Simulation summary

formula; system; functional; remark; reaction energy of the ligand's uptake [eV]
amorphous AlOF (a-AlOF); reaction Al* + PMe3(g) → Al(PMe3)* at a top Al atom (originally bonded to 4 F and 2 O), reconstructed surface, 1.39 nm² cell; ωB97M-V//r²SCAN+rVV10; "not checked against measurements; a state may be metastable; one site of one small amorphous model"; -0.93
(0001) surface of fluorinated α-Al2O3, 15.3 F atoms/nm²; reaction Al* + F* + Al(CH3)3(g) → Al(CH3)* + AlF(CH3)2(g) at a top Al atom (originally bonded to 3 O and 3 F), 1.37 nm² surface cell; HSE06-D3(BJ)//r²SCAN+rVV10; not checked against measurements; 0.75